First-principles data

- periodic (111) heterostructure of alternating BaTiO$_3$ and CaTiO$_3$ perovskite layers, 2 and 2 cation planes in turn, stress-free, space group R3: r²SCAN+rVV10 (remark: not checked against measurements) share of O in the valence band edge 0.98, share of Ti in the conduction band edge 0.90, share of O in the conduction band edge 0.08
- periodic (001) heterostructure of alternating BaTiO$_3$ and BaZrO$_3$ perovskite layers, stacking 1/1, all stresses relaxed, Amm2 structure: r²SCAN+rVV10 (remark: not checked against measurements) share of O in the valence band edge 0.99, share of Ti in the conduction band edge 0.68, share of Zr in the conduction band edge 0.23, share of O in the conduction band edge 0.07
- rutile TiO2 with 4 interstitial H and 1 Ti vacancy in 16 formula units, lowest arrangement found, stress-free, space group P1: r²SCAN+rVV10 (remark: not checked against measurements; the rutile cell can't hold a distortion that may lower it) share of O in the valence band edge 0.97, share of Ti in the conduction band edge 0.95, share of O in the conduction band edge 0.05
- anatase TiO$_2$/SnO$_2$ (100) superlattice, 2 and 2 cation planes in turn, stress-free, space group Pmna: r²SCAN+rVV10 (remark: not checked against measurements) share of O in the valence band edge 0.96, share of Ti in the conduction band edge 0.86, share of O in the conduction band edge 0.13
- perovskite SrZrO3 with 2 Er for Zr and 1 O vacancy in 8 formula units, lowest arrangement found, stress-free, space group Pm: r²SCAN+rVV10 (remark: not checked against measurements; 4f levels left out) share of O in the valence band edge 0.87, share of Er in the valence band edge 0.09, share of Er in the conduction band edge 0.52, share of Sr in the conduction band edge 0.24, share of O in the conduction band edge 0.22
- perovskite BaTiO3 with 6 Pb for Ba in 8 formula units, one quasi-random cell, stress-free, space group P4mm: r²SCAN+rVV10 (remark: not checked against measurements) share of O in the valence band edge 0.66, share of Pb in the valence band edge 0.33, share of Ti in the conduction band edge 0.98
- Ruddlesden-Popper Sr$_5$Ti$_4$O$_{13}$ with 1 Sr replaced by La and 1 Ti replaced by Sc per 2 formula units, space group P1, fully optimized lattice, most stable atomic arrangement found: r²SCAN+rVV10 (remark: not checked against measurements) share of O in the valence band edge 0.95, share of Ti in the conduction band edge 0.95
- anatase TiO2 with 1 La for Ti and 1 Sb for Ti in 16 formula units, lowest arrangement found, stress-free, space group P1: r²SCAN+rVV10 (remark: not checked against measurements; functionals give different space groups) share of O in the valence band edge 0.93, share of Ti in the valence band edge 0.06, share of Ti in the conduction band edge 0.97